First-principles data

Formula	Case	Functional	Remark	CTL (0/-1) relative to the m-ZrO2 VBM [eV]	(0/-1) defect level below EC of monoclinic ZrO2 [eV]	(0/-1) charge transition level above the a-SiO2 VBM [eV]	(0/-1) charge transition level below the CBM of amorphous SiO2 [eV]	CTL (-1/-2) relative to the m-ZrO2 VBM [eV]	(-1/-2) defect level below EC of monoclinic ZrO2 [eV]
O vacancy in the near-interface region of crystalline monoclinic ZrO2(001) on amorphous SiO2	interface 2 + 1.8 Å into m-ZrO2, 3 zirconium neighbours	HSE	one site in one model; one charge is only metastable; this method missed its lab check	5.22	-0.01	5.84	1.63	5.32	-0.11